DFT results

Crystal & Symmetry & Case & Method & Remark & Result \\
\hline
amorphous SiOCN with 11 at.% H (Si$_{40}$O$_{40}$N$_{18}$C$_{10}$H$_{14}$ model) & - & one triplet O2 molecule, at one cell's bottleneck, in a ring of 12 Si, 5 C, 4 N and 3 O atoms, centred 1.34 Å from the nearest atom of the undisturbed glass, closest contact O to H 2.14 Å, at the transition state & r2SCAN+rVV10 & the glass is a bond-switching model; the search can miss sites where the gas takes an electron or reacts; the barrier is only a lower bound for its path & harmonic vibrational frequency of the guest's highest mode with the glass atoms frozen 1610 cm-1; harmonic vibrational frequency of the guest's 2nd highest mode with the glass atoms frozen 230 cm-1; 3rd highest harmonic vibrational wavenumber of the guest in the rigid glass 190 cm-1; harmonic vibrational frequency of the guest's 4th highest mode with the glass atoms frozen 150 cm-1; harmonic vibrational frequency of the guest's 5th highest mode with the glass atoms frozen 140 cm-1 \\
Pd2Al3 & P-3m1 & free-standing 0.82 nm diameter [0001] nanowire, 17 atoms per repeat, as Al10Pd7 & RPBE on rescaled r2SCAN geometries & - & DOS at E$_F$ 0.510 states/(eV atom) \\
MoO$_2$Cl$_2$ adsorbed on Mo(110) already carrying 14.3 Al adatoms per square nanometre & - & in-plane cell area 1.12 nm² & r2SCAN+rVV10//rev-vdW-DF2 & the same calculation in rev-vdW-DF2 missed its lab check on clean surfaces; it may split as it lands & chemisorption or physisorption energy (negative if bound) -4.68 eV; change in adsorption energy relative to the clean surface (positive = weaker binding) 0.89 eV \\
uncovered (0001) face of ruthenium & - & band of the antisymmetric C-H stretch of CH3 bonded to N (2 modes per cell) at the reacting site before the step SiMe3* → SiMe2* + Me* (earlier: SiMe3(NMe2) dissociates at its bond to NMe2), in-plane cell area of 1.0 nm² & rev-vdW-DF2 & - & average length of the bonds undergoing the stretching vibration 1.109 Å \\
reactant complex of the gas-phase reaction Ru(C2H5)Cp(CO)2 + Si(CH3)(OSiH3)3 → Ru(C2H5)(CH3)(CO)2 + Si(OSiH3)3(cyclo[CHCHCHCHCH]) & - & singlet; second reactant: a molecular model of a methyl; surface modeled: a low-k organosilicate & r2SCAN-D4//ωB97X-D3(BJ) & not checked against measurements & 298 K enthalpy referenced to the isolated reactants -23.0 kJ/mol \\
reaction CCHCHCHC* → CHCHCHC* + C* on Ru/Si-terminated CsCl-type RuSi(110) precovered with 14.4 Si per nm² & - & in-plane cell area 0.97 nm² & harmonic transition-state theory on RPBE//rev-vdW-DF2 & the surface itself rearranges; the barrier may be too high, as the path starts above the reactants' lowest state; the layer rearranges into a higher form than its reference, and a lower one may exist & lg(k$_{fwd}$/s⁻¹) at 200 °C -5.8; lg(k$_{fwd}$/s⁻¹) at 300 °C -2.5; lg(k$_{fwd}$/s⁻¹) at 400 °C -0.2; log10(k$_{rev}$/s⁻¹) at 300 °C, per site at unit coverages 2.6 \\
planar-constrained layered-hexagonal ZnO:S (S on 4.17% of anion sites) & - & σ = 0, Zn$_{48}$O$_{46}$S$_2$ supercell & LDA & not checked against measurements & a 3.386 Å; unit-cell edge c 4.497 Å \\
HfF$_3$/HfSi(210) (Si termination, lattice parameters b < c < a) & - & - & rev-vdW-DF2 & - & nearest-neighbour Hf_ads–Si_surf distance 2.68 Å; shortest hafnium-hafnium bond from adsorbate to surface 3.32 Å; nearest-neighbour F_ads–Hf_surf distance 2.21 Å; longest Hf-F bond length in the adsorbate 2.05 Å \\
a-In-Zn-O (cation ratio In:Zn = 5:1) & - & H atom (of a hydroxyl; nearest O at 0.969 and 2.55 Å; its O has Zn at 2.17 Å (which has 5 O), In at 2.19 Å (5 O), In at 2.34 Å (6 O)) at interstitial H (charge +1; as a hydroxyl; nearest metals Zn at 2.5 Å, In at 2.6 Å, In at 2.6 Å, In at 3.0 Å and Zn at 3.2 Å) & r²SCAN & such values missed their lab check, which had only other elements; a learned potential made the glass & ²H quadrupole coupling constant C_Q 0.299 MHz; quadrupolar asymmetry 0.03 \\
cubic MgO & No. 225 & Au atom occupying a Mg lattice site (Au$_\text{Mg}$), overall spin moment 1 μB when the defect charge is +2, 2 μB when it is +1 & DD-r2SCAN & the spin is unsure; a lower electronic state was found; such values missed their lab check & FWHM at 0 K of the luminescence from electron capture by a centre of charge +2 0.86 eV \\
interstitial oxygen close to the interface of amorphous Al$_2$O$_3$ with the (001) face of In$_2$O$_3$ in the bixbyite structure & - & site 2.7 Å deep on the a-Al$_2$O$_3$ side of interface 2, coordination 1 Al + 1 In + 1 O for q = +2, 2 Al + 2 In for q = -2 & r²SCAN & one site in one model; not converged with the cell's size; its depth differs with its charge; the same calculation in HSE06 missed its lab check & effective Hubbard correlation energy U of the defect at charge +1 -0.12 eV \\
interstitial O near the interface of amorphous SiO2 on amorphous InGaZnO4 & - & 4.7 Å into the amorphous InGaZnO4 from interface 1, bonded to 1 Ga + 1 In + 1 O at charge +2, bonded to 2 Ga + 2 In at charge -2 & HSE06 & one site in one model; its depth differs with its charge & net spin magnetic moment in charge state +1 1 μB; d$_{min}$ of the O atom (bond to O, q = +1) 1.298 Å; intrinsic atomic orbital charge, O atom, q = +1 -0.19 e; largest Hirshfeld-projected spin on any one atom, an O atom, charge state +1 0.49 μB \\
amorphous In-Ga-Zn oxide (In:Ga:Zn = 3:1:2) & - & H atom (neighbours Zn at 1.64 Å (which has 3 O), Zn at 1.90 Å (4 O); nearest O at 2.78 and 2.83 Å; H at 1.88 Å) at two interstitial H from a split H2 (charge 0; as one H on metal and a hydroxyl; the metals nearest to either H are Zn at 1.6 Å, Zn at 1.9 Å, Ga at 2.3 Å, Zn at 2.5 Å and In at 2.7 Å) & HSE06 on r2SCAN geometries & such values missed their lab check, which had only other elements; a learned potential made the glass; includes a lasting rearrangement of the glass & ²H quadrupole coupling constant C_Q 0.052 MHz; quadrupolar asymmetry 0.48 \\
4-layer GaS slab stacked AbbA BccB AbbA BaaB from bottom to top & - & registry given bottom first, anions in caps & LDA & not checked against measurements & avg. ESP at layer 2 atoms minus avg. ESP at layer 1 atoms (bottom-up numbering) -18.4 mV; avg. ESP at layer 3 atoms minus avg. ESP at layer 2 atoms (bottom-up numbering) 24.8 mV; avg. ESP at layer 4 atoms minus avg. ESP at layer 3 atoms (bottom-up numbering) -6.3 mV \\
the reaction RhCp(CO)2* + O* → Rh(cyclo[CCHCHCHCH])(CO)2* + OH* on Rh(100) & - & - & r2SCAN+rVV10//rev-vdW-DF2 & the same calculation in rev-vdW-DF2 missed its lab check; an adsorbate's ring lies on the surface, and has nearly left its metal & activation energy relative to the separately adsorbed reactants 1.41 eV \\
NbN & P-6m2 & Cr on Nb's site, rich limits set by the pure elements or spontaneous vacancies, ignoring other compounds & RPBE on r2SCAN geometries & not checked against measurements & Cr impurity formation energy in the Nb-rich limit, referenced to bulk Cr 1.81 eV; Cr impurity formation energy in the N-rich limit, referenced to bulk Cr -0.10 eV \\